compound & case & method & remark & result \\
\hline
a-In–Ga–Zn–O with cation ratio In:Ga:Zn = 2:1:1 & Ga atom (neighbours O at 1.84, 1.92, 1.92 and 2.13 Å; H at 1.70 Å; nearest metal Zn at 3.08 Å; 1.69 Å from the defect) at an O vacancy holding one H (charge 0; as H on metal; the missing O was bonded to 1 In, 1 Ga and 1 Zn; nearest metals Ga at 1.7 Å, Zn at 1.9 Å, In at 2.5 Å, In at 3.7 Å and In at 3.9 Å) & r2SCAN meta-GGA & not checked against measurements; a learned potential made the glass; it may ionize in a larger cell; this method's Ga and In couplings were 30 to 70% too small in two measured radicals; the isotropic part lacks core polarization; this form is never the stable one in HSE06 & ⁶⁹Ga Fermi-contact hyperfine constant 259 MHz; smallest-magnitude principal value of the ⁶⁹Ga hyperfine tensor 246 MHz; intermediate-magnitude ⁶⁹Ga A-tensor principal component 247 MHz; largest-magnitude ⁶⁹Ga A-tensor principal component 283 MHz \\
amorphous In-Ga mixed oxide with a molar In-to-Ga ratio of 1:1 & metal with the most spin at an O vacancy (charge +1) & LAK on r2SCAN geometries & not checked against measurements; a learned potential made the glass; the isotropic part lacks core polarization; such forms are almost never the stable ones; some sites may ionize in a larger cell; some sites aren't minima in HSE06 & average Fermi contact coupling A$_{iso}$ of ⁶⁹Ga over the 15 sites where that is Ga 1774 MHz; lowest isotropic ⁶⁹Ga hyperfine coupling constant among 15 sites where that is Ga 723 MHz; isotropic ⁶⁹Ga hyperfine coupling, highest of 15 sites where that is Ga 3628 MHz; scatter (1σ) of the isotropic ⁶⁹Ga hyperfine coupling over 15 sites where that is Ga 804 MHz; isotropic ⁶⁹Ga hyperfine coupling (mean over the 12 sites where it's bonded to 3 O) 1868 MHz \\